Computed values

crystal; symmetry; system; theory; remark; result
Bi4Ru6O19; P1; -; PET-OMat corrected by r2SCAN, by classical dynamics; from a line fitted to a curved Arrhenius plot; O diffusion activation energy Ea (2% of O sites vacant, MD with a DFT-corrected MLIP) 0.89 eV
Bi8Ge3O18; Cc; element: O, temperature: 1200, vacancies: 2; PET-MAD corrected by r2SCAN, by classical dynamics; from a line fitted to a curved Arrhenius plot; O diffusion activation energy Ea (2% of O sites vacant, MD with a DFT-corrected MLIP) 0.57 eV
La2Zn2O5; Pnma; element: O, temperature: 1200, vacancies: 2; PET-MAD corrected by r2SCAN+U, by classical dynamics; from a line fitted to a curved Arrhenius plot; O diffusion activation energy Ea (2% of O sites vacant, MD with a DFT-corrected MLIP) 1.35 eV
Lu2CuO4; I4/mmm; -; PET-OMat corrected by r2SCAN+U, by classical dynamics; -; "O diffusion activation energy Ea (2% of O sites vacant, MD with a DFT-corrected MLIP) 0.67 eV; log10 of the O tracer diffusion coefficient (or its upper bound) at 1200 K with 2% O vacancies, from MD with a DFT-corrected potential -6.81 cm²/s; logarithm of the oxygen ion conductivity (or its upper limit) at 1200 K with 2% vacancies on the oxygen sublattice -0.82 log₁₀ of S/cm"
tetragonal scheelite BiVO4; -; element: O, temperature: 1200, vacancies: 2; PET-MAD corrected by r2SCAN, by classical dynamics; -; O diffusion activation energy Ea (2% of O sites vacant, MD with a DFT-corrected MLIP) 1.06 eV
LuBi3O6; I-42m; element: O, temperature: 1200, vacancies: 2; PET-MAD corrected by r2SCAN, by classical dynamics; from a line fitted to a curved Arrhenius plot; O diffusion activation energy Ea (2% of O sites vacant, MD with a DFT-corrected MLIP) 0.71 eV
Ba2Bi2O5; Pbam; element: O, temperature: 1200, vacancies: 2; PET-MAD corrected by r2SCAN+U, by classical dynamics; from a line fitted to a curved Arrhenius plot; O diffusion activation energy Ea (2% of O sites vacant, MD with a DFT-corrected MLIP) 0.99 eV
HfGeO4; I41/a; element: O, temperature: 1200, vacancies: 2; PET-MAD corrected by r2SCAN, by classical dynamics; -; O diffusion activation energy Ea (2% of O sites vacant, MD with a DFT-corrected MLIP) 1.15 eV
infinite-layer CaCuO2; -; -; PET-OMat corrected by r2SCAN+U, by classical dynamics; -; "O diffusion activation energy Ea (2% of O sites vacant, MD with a DFT-corrected MLIP) 0.76 eV; logarithm of the oxygen ion conductivity (or its upper limit) at 1200 K with 2% vacancies on the oxygen sublattice -1.37 log₁₀ of S/cm"